DFT results

formula  symmetry  functional  crystal density [g/cm³]  energy relative to competing phases [meV/atom]  atomisation energy per atom [eV per atom]  expt.
inverse spinel CuFe2O4  Imma  r2SCAN meta-GGA  5.42  24  4.91  CuFe2O4 (phase not stated): density = 5.35 g/cm³ (X-ray density)